DFT results

Cl$_{2}$HIRb$_{4}$ (space group Cmmm, #65); r2SCAN; volume per atom: 37.2 Å^3/atom
CFO$_{3}$RbSr (space group P$\bar{6}$m2, #187), biaxially strained by +2% in the (10$\bar{1}$0) plane; r2SCAN (remark: without LO-TO splitting); top zone-centre optical mode: 1449 1/cm
ZrTeS4 (space group C2/m); HSE06+D3; minimum optical phonon frequency ω$_{min}$ at the Γ point (imaginary modes negative): -67.74 1/cm
Y2AgGa (space group P4/mmm); PBEsol; direction-averaged resistivity scaling figure of merit (ρ$_{0λ}$): 17.10 10⁻¹⁶ Ω m²; in-plane ρλ product: 18.19 10⁻¹⁶ Ω m²; ρλ figure of merit for c-axis transport: 15.26 10⁻¹⁶ Ω m²; Poisson's ratio (Voigt–Reuss–Hill average): 0.299; longitudinal acoustic velocity (polycrystalline average): 4.252 km s⁻¹; transverse acoustic velocity v$_{T}$ in polycrystalline form: 2.275 km s⁻¹
NbAs (space group I41md), -1% biaxial strain in the (110) plane; r2SCAN; strain energy: 4.507 meV/atom; avg. in-plane stress (+ = tension): -4.185 GPa
Cu$_{2}$S (space group Pn$\bar{3}$m, #224); r2SCAN; minimum optical phonon frequency ω$_{min}$ at the Γ point (imaginary modes negative): -26.91 1/cm
GaIn$_{3}$N$_{7}$Sc$_{3}$ (space group R3m, #160); PBEsol; B$_{0}$: 199 GPa
AlGaN$_{2}$ (space group P4/mmm, #123), +3% axial strain in the [100] direction; r2SCAN (remark: without LO-TO splitting); top zone-centre optical mode: 696 1/cm
HfS$_{3}$TeZr (space group P3m1, #156); rev-vdW-DF2; electronic density of states near the Fermi level (within about 0.2 eV): 0.246 states/eV per atom
MnAs4 (space group P-1); r2SCAN+rVV10; formation energy: -0.08 eV atom⁻¹
C$_{3}$Si$_{3}$Sn$_{2}$ (space group Pm, #6), biaxially strained by -0.5% in the (100) plane; rSCAN; calculated band gap: 0.00 eV
SbTeZn$_{2}$ (space group P$\bar{6}$m2, #187); r2SCAN+SOC; calculated band gap: 0.00 eV
MgPd$_{2}$SrZn$_{2}$ (space group P$\bar{3}$m1, #164); PET-OMat-S (machine-learned potential) (remark: without LO-TO splitting); top zone-centre optical mode: 226 1/cm
PdPtRhTa (space group I$\bar{4}$m2, #119); optPBE-vdW; electronic density of states near the Fermi level (within about 0.2 eV): 0.618 states/eV per atom; mean Fermi speed: 3.789 10⁵ m/s
MoN$_{3}$NbZr (space group P6$_{3}$22, #182); MS-B86bl; formation energy: -0.81 eV atom⁻¹
GeSi8C (space group R3m), +0.5% biaxial strain in the (10-10) plane; TM; electronic density of states near the Fermi level (within about 0.2 eV): 0.072 states/eV per atom
CaF$_{6}$Re (space group R$\bar{3}$, #148), (11$\bar{2}$0)-plane biaxial strain: +2%, cell clamped out of plane; PBEsol; maximum local spin moment: 1.709 Bohr magnetons; strain energy: 2.842 meV/atom; avg. in-plane stress (+ = tension): 1.690 GPa
Mg$_{2}$N$_{2}$Sr (space group P$\bar{3}$m1, #164), biaxially strained by -1% in the (0001) plane; AM05; strain energy: 2.109 meV/atom; avg. in-plane stress (+ = tension): -2.259 GPa
BiNa$_{2}$SeTe$_{3}$Y (space group Pm, #6); HSE06; volume per atom: 30.9 Å^3/atom
Li$_{3}$Se$_{2}$TaTe$_{2}$ (space group Cmm2, #35), +1.5% axial strain in the [010] direction; r2SCAN; length of lattice vector a: 8.721 Å; b: 9.600 Å; c-axis lattice parameter: 6.443 Å; mass density: 3.786 g/cm^3; mean nearest-neighbour (NN) spacing: 2.531 Å; minimum first-shell distance around Li: 2.597 Å
F$_{6}$IrSr (space group R$\bar{3}$, #148); HSE06; total magnetic moment per atom: 0.12 μB/atom
AlBiSe$_{3}$ (space group R3m, #160); rVV10; volume per atom: 25.9 Å^3/atom
AgLiRh$_{4}$ (space group Pmmm, #47), under +1.2% shear between [010] and [001]; r2SCAN; electronic density of states near the Fermi level (within about 0.2 eV): 1.107 states/eV per atom; strain energy: 0.577 meV/atom; shear component of the stress tensor: 1.100 GPa
AgCMnSc$_{2}$ (space group P4/mmm, #123), +0.5% axial strain in the [001] direction; PBEsol; calculated band gap: 0.00 eV